First-principles data

Sc on AlAs(001) by r2SCAN with HSE06 band edges (remark: this method failed a lab check: a barrier's change between two contacts on one III–V crystal; this method failed a lab check: a barrier's change between two nitrides or other such compounds on Si or Ge) -> electron barrier 0.442 eV, hole barrier 1.55 eV